Calculated properties

Formula & Case & Functional & Remark & Hf 4f binding energy shift from the defect-free crystal in the initial-state approximation, for one atom 2.2 Å from the defect centre (lower value of 2 site types at this distance) [eV] & Initial-state Hf 4f core-level shift (CLS, binding-energy scale) from pristine bulk for one atom in the shell 2.2 Å from the defect center, higher in value of the shell's 2 site classes [eV] & Initial-state Hf 4f core-level binding energy shift relative to the pristine crystal for an atom 2.4 Å from the defect center [eV] & Initial-state Hf 4f core-level binding energy shift relative to the pristine crystal for an atom 3.5 Å from the defect center [eV] & Initial-state Hf 4f core-level binding energy shift relative to the pristine crystal for an atom 3.6 Å from the defect center [eV] & Initial-state Hf 4f core-level binding energy shift relative to the pristine crystal for an atom 3.8 Å from the defect center [eV] \\
\hline
monoclinic HfO2 & Cu_i-S_O pair, q = -1, 3-fold coordinated O site, host O–Hf bond lengths 2.04–2.14 Å & DFT-r2SCAN & such values missed their lab check, which had only other elements; the frozen core may make Hf's shifts 10 to 20% too large & -0.80 & -0.18 & 0.03 & -0.31 & -0.34 & -0.09 \\